DFT results

Task: estimate the HSE06 result for W_Ag in CdAg2GeS4 [Pmn2_1] (substitution level 1/8) (remark: doubtful: it includes the strain energy of another functional's geometry).
Answer: ΔE_sub 3.62 eV

Q: What does GGA-PBEsol give for Na_Sr in strontium metasilicate [Pm-3m] (substitution level 1/8)?
A: The ΔE_sub is 4.14 eV.

Task: estimate the GGA-PBEsol result for La substituting for Ba in Ba2PbB6O12 [R-3] (1 in 4).
Answer: ΔE_sub 0.82 eV

Q: What does r²SCAN give for In_Si (site 2 of 3) in BaSi6 [Cmcm] (substitution level 1/36)?
A: The ΔE_sub is 0.08 eV.

Task: estimate the PET-OMat-S (machine-learned potential) result for Mn_Co (site 2 of 2) in Al4NiCo3 [P4/mmm] (substitution level 1/12).
Answer: ΔE_sub 0.78 eV

Task: estimate the HSE06 result for Pb substituting for Sn in La5Ir2Sn [Fmmm] (1 in 4).
Answer: ΔE_sub 0.25 eV

Task: estimate the GGA-PBEsol result for O_N (next to 6 Zr) in ordered Hf0.25Zr0.75N [P4/mmm] (substitution level 1/16).
Answer: ΔE_sub -1.35 eV

Q: What does rVV10 give for Pb substituting for Ag in MgAg2SnSe4 [I-42m] (1 in 10) (remark: doubtful: it includes the strain energy of another functional's geometry)?
A: The ΔE_sub is 0.07 eV.

Task: estimate the GGA-PBEsol result for Ni_Pt (next to 1 Mg and 11 Pt) in Pt8Mg [I4/mmm] (substitution level 1/24).
Answer: ΔE_sub 0.23 eV

Q: What does PET-OMat-S (machine-learned potential) give for Bi_S (next to 2 Mo and 1 Nb) in Mo3NbS3Se5 [Cm] (substitution level 1/6) (remark: doubtful: it includes the strain energy of another functional's geometry)?
A: The ΔE_sub is 2.10 eV.

Q: What does MACE-MPA-0 (machine-learned potential) give for K_Sr in Sn4AlAg3Sr2 [C222] (substitution level 1/6)?
A: The ΔE_sub is 1.15 eV.

Q: What does PET-OMat-S (machine-learned potential) give for Li_Ga in GaV2C [P6_3/mmc] (substitution level 1/8)?
A: The ΔE_sub is 1.21 eV.

Task: estimate the r²SCAN result for Hf_Mn in manganese aluminum [Pm-3m] (substitution level 1/16).
Answer: ΔE_sub 0.72 eV

Task: estimate the HSE06 result for Cu_Mg in Ga3Pd2RhMg3 [P-62m] (substitution level 1/9).
Answer: ΔE_sub 0.83 eV

Task: estimate the HSE06 result for a vanadium dopant on a Hf site in CuZr2Hf [P4/mmm] (substitution level 1/8).
Answer: ΔE_sub 0.95 eV

Task: estimate the r²SCAN result for V substituting for Ti in B11 TiAg [P4/nmm] (1 in 16).
Answer: ΔE_sub 0.73 eV